First-principles data

* BO on Al/Co-terminated CoAl(110): RPBE//rev-vdW-DF2 (remark: the same calculation in rev-vdW-DF2 missed its lab check) reaction energy to form it from the gases BH$_3$, H$_2$O and H$_2$ -1.94 eV
* CH$_3$C(O)CC(CH$_3$)O on Al/Ni-terminated NiAl(110): rev-vdW-DF2 (remark: this method missed its lab check) reaction energy to form it from the gases CH$_4$, H$_2$O and H$_2$ 4.27 eV
* cyclo[C(CH2CH3)(SiI2)CHCHCHCH] adsorbed on Si-terminated NiSi2(111): r2SCAN+rVV10//rev-vdW-DF2 (remark: the same calculation in rev-vdW-DF2 missed its lab check) E$_f$ (vs. CH$_4$(g), SiH$_4$(g), HI(g), H$_2$(g)) 4.78 eV
* peroxide defect (q = +2) formed by hole self-trapping in amorphous Ga-Zn oxide with Ga:Zn = 5:1, on atoms within a few Å of an O site at the top of the valence band, originally bonded to Ga at 1.88 Å, Ga at 1.91 Å, Zn at 1.92 Å, Fermi level at the conduction band minimum, against the perfect film: HSE06 (remark: a learned potential made the glass; not checked against measurements, and a related check on crystals missed; one site in one model) formation energy of the defect in the +2 charge state 5.19 eV
* N(CH$_3$)$_2$ adsorbed on the Si-terminated C54 TiSi$_2$(111) surface: rev-vdW-DF2 (remark: this method missed its lab check) reaction energy to form it from the gases CH$_4$, NH$_3$ and H$_2$ 0.96 eV
* Ir(CH3C(O)CC(CH3)O)(acac)2 adsorbed on Ir(111) precovered with 23.6 B per nm², 1.61 nm² cell, acac: acetylacetonate: rev-vdW-DF2 (remark: this method missed its lab check on clean surfaces; the surface itself rearranges; the layer rearranges into a higher form than its reference, and a lower one may exist; the search may have missed a lower arrangement of the layer) ΔE$_f$ [Ir(s), CH$_4$(g), H$_2$O(g), H$_2$(g) reference] 13.14 eV, change in adsorption energy relative to the clean surface (positive = weaker binding) -1.51 eV
* F on O's site in amorphous InGaZnO4 (cooled at 3 K/ps), at an O site originally bonded to Ga at 1.90 Å, Zn at 1.92 Å, Zn at 2.01 Å, In at 2.30 Å, Fermi level at the conduction band minimum, against ½F2 and ½O2: r2SCAN (remark: a learned potential made the glass; not checked against measurements; one site in one model) formation energy of the defect in the +1 charge state -0.69 eV
* CCHC adsorbed on the Rh (211) facet: optB88-vdW//rev-vdW-DF2 (remark: the same calculation in rev-vdW-DF2 missed its lab check) ΔE$_{form}$ (ref. CH$_4$(g) and H$_2$(g)) 3.48 eV